Calculations on a Zn atom (bonded to 4 O at 1.88 to 2.13 Å) in low-density a-InGaZnO₄ model with ρ = 5.53 g·cm⁻³ (defect-free, quenched sample 2) with r2SCAN with semicore states (remark: such values missed their lab check; a learned potential made the glass) yield a nuclear quadrupole coupling constant C_Q of ⁶⁷Zn of 29.5 MHz.

With DFT (PBEsol), we obtain for tetragonal HfO₂ (P42/nmc) (clamped to the polar phase's (011) plane at +2% biaxial strain, in its own lowest orientation) (remark: the same calculation in r2SCAN+rVV10 missed its lab check; the tetragonal cell is distorted, and is tetragonal only on average) a mean static relative permittivity at constant strain of 29.5, a clamped static out-of-plane κ for a fourfold axis lying in the film plane of 37.7, a smallest principal component of the clamped static dielectric tensor of 18.6, an intermediate principal component of the static permittivity tensor (clamped) of 32.3 and a largest principal static ε_r at constant strain of 37.7.

Calculations on a surface O atom (bonded to H and Si, and to Hf of the adsorbate; level with the adsorbate-free surface's top heavy atom) beside the adsorbed product of the step O-Hf(OiPr)3* + H2O → O-Hf(OH)(OiPr)2* + iPrOH (earlier: Hf(OiPr)4 monomer binds at O-H and loses OiPr as iPrOH) on (101) surface of α-cristobalite SiO₂ with a single-silanol density of 4.9 nm⁻² (coverage 0.61 per nm²) with r2SCAN+rVV10 (remark: the product may have lower forms) yield a bond length d(O-H) of 0.97 Å, a bond length d(O-Si) of 1.66 Å and an O–Hf bond length to the adsorbate of 2.41 Å.

Calculations on a substitutional Fe atom in Si (with the pure elements as reservoirs) with hybrid DFT (HSE06) (remark: a hybrid suits this metal reservoir poorly; not checked against measurements) yield a ΔH_f (E_F = E_VBM + E_g/2) of 2.56 eV, a thermodynamically stable charge state at E_F = E_VBM + E_g/2 of 0.00 e, a ΔE_f(q = 0) with the Fermi energy at the VBM of 2.56 eV and a ΔE_f(q = -1) with the Fermi energy at the VBM of 3.30 eV.

With r2SCAN+rVV10, we obtain for an F atom (bonded to C; F-C 1.34 Å; one of 3 alike) of intact adsorbed hexafluoroacetylacetone (enol) on pristine Ru(0001) (coverage 0.99 per nm²) a vertical distance above the highest heavy atom of the adsorbate-free surface of 2.8 Å.

Calculations on the reaction Rh(CO)* → Rh* + CO* on Rh(111) precovered with 9.9 AlCl per nm² (1.01 nm² cell) with harmonic transition-state theory on RPBE//rev-vdW-DF2 (remark: the surface itself rearranges; the layer rearranges into a higher form than its reference, and a lower one may exist) yield a 200 °C forward rate constant, log10(k/s⁻¹) of -4.0, a 300 °C forward rate constant, log10(k/s⁻¹) of -0.8 and a 400 °C forward rate constant, log10(k/s⁻¹) of 1.5.